Computed values

Compound; Space group; System; Theory; Remark; Result
wurtzite magnesium sulphide; P6_3mc; under biaxial strain of +1.6% in the (0001) plane, other dimensions fixed; DFT-PBEsol; -; "energy relative to the unstrained cell 4.703 meV/atom; mean in-plane stress, positive in tension 2.038 GPa"
molybdenum(IV) sulfide; -; two-dimensional (2D) nanosheet, in-plane strain: +1.5%, biaxial; DFT (LDA); -; theoretical band gap 1.58 eV
ordered PbS0.5Se0.5; -; two-dimensional (2D) nanosheet; PBE0@PBE; doubtful; electron affinity 2.59 eV
Zr2TiMoSi8; P2; +2% uniaxial strain along [100]; LAK; -; density of states within about 0.4 eV of the Fermi level 0.309 states/eV per atom
1T-palladium ditelluride; -; under biaxial strain of -3% in the (0001) plane, other dimensions fixed; DFT-PBE; without LO-TO splitting; highest zone-center phonon frequency 188 cm⁻¹
hexagonal LaYH6O6; P-6; -; DFT-PBEsol; -; theoretical smallest direct gap 3.703 eV
tetragonal DyY2O4Cl; P4/mmm; -; SevenNet-0 (machine-learned potential); -; "elastic constant C11 166.1 GPa; elastic constant C12 63.06 GPa; elastic constant C13 19.54 GPa; elastic constant C33 98.08 GPa; elastic constant C44 -24.92 GPa"
Co2SSe; P4mm; -; PBE+D3(BJ); -; volume 15.8 Å³ per atom